| Crystal | Case | Functional | Remark | Hf 4f7/2 binding energy shift relative to the substrate peak [eV] | Initial-state Hf 4f7/2 chemical shift referenced to the substrate signal [eV] | Hf 4f7/2 core-level shift from the substrate line (final-state part only) [eV] |
|---|---|---|---|---|---|---|
| HfO2(001) (monoclinic, fluorinated, bridging F: 7.6 nm⁻²) | surface Hf atom (bonded to 4 O and 2 F, and to F of the adsorbate; 0.9 Å below the adsorbate-free surface's top heavy atom) beside reacted HF (split into F (on Hf) and H (on O)), coverage 0.95 × 10¹⁴ cm⁻² | r2SCAN ΔSCF on r2SCAN+rVV10 geometries | its lab check passed, but had no case like this; one of several forms of this termination; the surface is metastable, as it has a lower form; other products may be lower; less sure for a transition metal in a compound | 0.50 | 0.00 | 0.50 |